Simulation summary

| crystal | case | functional | gain in potential energy (at 12.22 fs) [eV] | gain in potential energy (at 23.82 fs) [eV] | gain in potential energy (at 36.7 fs) [eV] | gain in potential energy (at 54.3 fs) [eV] | gain in potential energy (at 74.1 fs) [eV] | gain in potential energy (at 96.1 fs) [eV] |
|---|---|---|---|---|---|---|---|---|
| 2×1-reconstructed Si0.5Ge0.5(100) with one H on each dimer atom, modified by H-to-Cl replacement at 4.9 per nm² | recoil ejection of SiCl from the surface, kick along the outward normal to the group SiCl as a whole, which has 3 Si-Ge bonds to the surface and whose Si lies 2.03 Å below the highest atom, 1.22 nm² cell at 0 K, one trajectory after a recoil of 7.965 eV | r2SCAN molecular dynamics | 1.08 | 2.71 | 4.13 | 4.94 | 4.96 | 5.41 |